First-principles data

## PbSnTeSe in P2₁/m, No. 11
DFT-PBEsol results
lowest zone-center optical phonon frequency (negative if imaginary): 32.33 1/cm

## Sn₅Si₃ in Cm, No. 8
PET-OMAD-S (machine-learned potential) results
lowest zone-center optical phonon frequency (negative if imaginary): 33.41 1/cm

## LaAuAs in I4₁md, No. 109
DFT-PBEsol results
lowest zone-center optical phonon frequency (negative if imaginary): -28.21 1/cm

## NbZr₃Ga₂ in Fmm2, No. 42
DFT-PBEsol results
lowest zone-center optical phonon frequency (negative if imaginary): 82.63 1/cm
electron-phonon coupling strength λ: 0.464
electronic mean free path ℓ at 300 K: 3.694 nm

## LuPd₄In in F4̄3m, No. 216, fixed LuCu₄In cell
DFT-PBEsol results
lowest zone-center optical phonon frequency (negative if imaginary): -76.39 1/cm

## CaMg₂Sb₂ in P3̄m1, No. 164, under 6 GPa
DFT (LDA) results
lowest zone-center optical phonon frequency (negative if imaginary): 91.19 1/cm

## SiAs in I4mm, on the lattice of GeAs
GAM results
lowest zone-center optical phonon frequency (negative if imaginary): 112.0 1/cm

## MgPbBeSnTe₄ in P2/m, No. 10
DFT-PBEsol results
lowest zone-center optical phonon frequency (negative if imaginary): -96.77 1/cm

## Ba₆Sr₂MgCa₃ in Imm2, No. 44
PET-MAD-S 1.6 (machine-learned potential) results
lowest zone-center optical phonon frequency (negative if imaginary): 24.52 1/cm

## B₆P₂AsSb₃ in P3m1, No. 156
PET-MAD-S 1.6 (machine-learned potential) results
lowest zone-center optical phonon frequency (negative if imaginary): 64.79 1/cm

## hcp Al in P6₃/mmc, No. 194, +1.6% [0001] uniaxial strain
DFT-PBEsol results
lowest zone-center optical phonon frequency (negative if imaginary): 138.2 1/cm

## ZrPbO₄ in Cmmm, No. 65
DFT-PBEsol results
lowest zone-center optical phonon frequency (negative if imaginary): 97.96 1/cm

## AlSb in P6₃/mmc, No. 194, +2% (0001) biaxial strain
DFT-r2SCAN results
lowest zone-center optical phonon frequency (negative if imaginary): 113.0 1/cm

## InAl3As4 in P3m1
DFT-PBEsol results
lowest zone-center optical phonon frequency (negative if imaginary): 41.35 1/cm

## HfTaNbIr in F-43m
SevenNet-l3i5 (machine-learned potential) results
lowest zone-center optical phonon frequency (negative if imaginary): 52.55 1/cm

## Mg₅CdZn₂O₈ in P4/mmm, No. 123
MACE-MPA-0 (machine-learned potential) results
lowest zone-center optical phonon frequency (negative if imaginary): 70.17 1/cm